Calculated properties

Calculations on an In atom (bonded to 5 O at 2.08 to 2.22 Å) in amorphous ternary oxide containing indium and zinc in a mole ratio of 2 to 1 (quenched sample no. 5, free of defects) with HSE06 on r2SCAN geometries (remark: such values missed their lab check, which had only other elements; a learned potential made the glass) yield a quadrupole coupling C_Q of ¹¹⁵In of 129 MHz.